Q: What does PBEsol give for HfTiN2O (I4mm)?
A: The shear modulus (VRH average) is 42.67 GPa, the isotropic Young's modulus in the Voigt–Reuss–Hill (VRH) scheme is 118.0 GPa, the elastic stiffness constant C11 is 206.3 GPa, the elastic stiffness constant C12 is 155.8 GPa and the elastic stiffness constant C13 is 129.5 GPa.

Task: estimate the MACE-MPA-0 (machine-learned potential) result for ordered Hg0.4Zn0.6Se0.8Te0.2 (Imm2).
Answer: shear modulus (VRH average) 17.79 GPa, isotropic Young's modulus in the Voigt–Reuss–Hill (VRH) scheme 47.35 GPa, Poisson's ratio (Hill) 0.331, longitudinal sound velocity v_l (polycrystalline) 3.350 km s⁻¹, transverse wave speed c_T in a polycrystalline solid 1.685 km s⁻¹ and Debye temperature Θ_D from the average sound velocity 186.2 K

Task: estimate the MACE-MPA-0 (machine-learned potential) result for Y2PtZnO6 (R-3).
Answer: shear modulus (VRH average) 40.14 GPa, isotropic Young's modulus in the Voigt–Reuss–Hill (VRH) scheme 107.6 GPa, elastic stiffness constant C11 230.3 GPa, elastic stiffness constant C12 136.7 GPa, elastic stiffness constant C13 72.22 GPa and elastic stiffness constant C33 108.7 GPa

Q: What does PET-OMat-S (machine-learned potential) give for LaLuBi2 (P4/mmm)?
A: The shear modulus (VRH average) is 23.79 GPa, the isotropic Young's modulus in the Voigt–Reuss–Hill (VRH) scheme is 61.29 GPa, the elastic stiffness constant C11 is 80.35 GPa, the elastic stiffness constant C12 is 50.16 GPa, the elastic stiffness constant C13 is 14.09 GPa and the elastic stiffness constant C33 is 116.2 GPa.

Q: What does MACE-MPA-0 (machine-learned potential) give for LiTaO2 (P6_3/mmc)?
A: The shear modulus (VRH average) is 97.43 GPa, the isotropic Young's modulus in the Voigt–Reuss–Hill (VRH) scheme is 245.9 GPa, the elastic stiffness constant C11 is 338.3 GPa, the elastic stiffness constant C12 is 130.0 GPa, the elastic stiffness constant C13 is 65.04 GPa and the elastic stiffness constant C33 is 356.1 GPa.

Q: What does PBEsol give for barium metagermanate (R-3m) (on the lattice of BaSiO3)?
A: The shear modulus (VRH average) is 96.48 GPa, the isotropic Young's modulus in the Voigt–Reuss–Hill (VRH) scheme is 248.9 GPa, the elastic stiffness constant C11 is 320.0 GPa, the elastic stiffness constant C12 is 123.0 GPa and the elastic stiffness constant C13 is 115.3 GPa.

Q: What does PET-OMAD-S (machine-learned potential) give for MoIrCu4 (F-43m)?
A: The shear modulus (VRH average) is 86.63 GPa, the isotropic Young's modulus in the Voigt–Reuss–Hill (VRH) scheme is 230.1 GPa, the elastic stiffness constant C11 is 350.1 GPa, the elastic stiffness constant C12 is 159.4 GPa, the elastic stiffness constant C44 is 81.26 GPa and the Poisson's ratio (Hill) is 0.328.

Task: estimate the PET-OMat-S (machine-learned potential) result for Mn4OsGa (C2/m).
Answer: shear modulus (VRH average) 56.89 GPa, isotropic Young's modulus in the Voigt–Reuss–Hill (VRH) scheme 152.0 GPa, Poisson's ratio (Hill) 0.336, longitudinal sound velocity v_l (polycrystalline) 4.782 km s⁻¹, transverse wave speed c_T in a polycrystalline solid 2.378 km s⁻¹ and Debye temperature Θ_D from the average sound velocity 336.2 K

Task: estimate the PET-MAD-S 1.6 (machine-learned potential) result for ordered Cd0.6Mg0.4S0.8Se0.2 (Imm2).
Answer: shear modulus (VRH average) 39.52 GPa, isotropic Young's modulus in the Voigt–Reuss–Hill (VRH) scheme 101.0 GPa, Poisson's ratio (Hill) 0.278, longitudinal sound velocity v_l (polycrystalline) 5.085 km s⁻¹, transverse wave speed c_T in a polycrystalline solid 2.822 km s⁻¹ and Debye temperature Θ_D from the average sound velocity 345.7 K

Q: What does PET-OMat-S (machine-learned potential) give for TaNi4 (R-3m)?
A: The shear modulus (VRH average) is 59.86 GPa, the isotropic Young's modulus in the Voigt–Reuss–Hill (VRH) scheme is 161.7 GPa, the elastic stiffness constant C11 is 261.0 GPa, the elastic stiffness constant C12 is 147.2 GPa, the elastic stiffness constant C13 is 116.0 GPa and the elastic stiffness constant C33 is 345.4 GPa.

Task: estimate the PET-OMat-S (machine-learned potential) result for Zr5Ru4In (P4/mmm).
Answer: shear modulus (VRH average) 49.23 GPa, isotropic Young's modulus in the Voigt–Reuss–Hill (VRH) scheme 131.0 GPa, elastic stiffness constant C11 269.7 GPa, elastic stiffness constant C12 71.17 GPa, elastic stiffness constant C13 109.8 GPa and elastic stiffness constant C33 122.0 GPa

Q: What does PET-OMat-S (machine-learned potential) give for VCr7 (P4/mmm)?
A: The shear modulus (VRH average) is 106.5 GPa, the isotropic Young's modulus in the Voigt–Reuss–Hill (VRH) scheme is 274.5 GPa, the elastic stiffness constant C11 is 349.9 GPa, the elastic stiffness constant C12 is 185.9 GPa, the elastic stiffness constant C13 is 113.2 GPa and the elastic stiffness constant C33 is 421.6 GPa.

Q: What does PET-OMat-S (machine-learned potential) give for CrMoMn2Rh12 (I4/mmm)?
A: The shear modulus (VRH average) is 131.0 GPa, the isotropic Young's modulus in the Voigt–Reuss–Hill (VRH) scheme is 328.0 GPa, the elastic stiffness constant C11 is 330.8 GPa, the elastic stiffness constant C12 is 153.8 GPa, the elastic stiffness constant C13 is 167.7 GPa and the elastic stiffness constant C33 is 348.4 GPa.

Q: What does PET-MAD-S 1.6 (machine-learned potential) give for Sc3RhGaAl2SnGe (Ima2)?
A: The shear modulus (VRH average) is 57.78 GPa, the isotropic Young's modulus in the Voigt–Reuss–Hill (VRH) scheme is 143.6 GPa, the largest normal-mode wavenumber at the simulation cell's Brillouin-zone center is 369.6 1/cm, the E − E(Pm ordering) is 1.386 meV atom⁻¹, the Poisson's ratio (Hill) is 0.243 and the longitudinal sound velocity v_l (polycrystalline) is 5.533 km s⁻¹.

Q: What does MACE-MPA-0 (machine-learned potential) give for CuAl3P2S2 (P-4m2)?
A: The shear modulus (VRH average) is 33.74 GPa, the isotropic Young's modulus in the Voigt–Reuss–Hill (VRH) scheme is 89.19 GPa, the elastic stiffness constant C11 is 147.9 GPa, the elastic stiffness constant C12 is 38.62 GPa, the elastic stiffness constant C13 is 68.55 GPa and the elastic stiffness constant C33 is 105.5 GPa.

Task: estimate the EAM (force field) result for Co2Ni2CuAl5 (P2/m).
Answer: shear modulus (VRH average) 22.08 GPa, isotropic Young's modulus in the Voigt–Reuss–Hill (VRH) scheme 61.66 GPa, Poisson's ratio (Hill) 0.396, longitudinal sound velocity v_l (polycrystalline) 4.862 km s⁻¹, transverse wave speed c_T in a polycrystalline solid 2.018 km s⁻¹ and Debye temperature Θ_D from the average sound velocity 287.0 K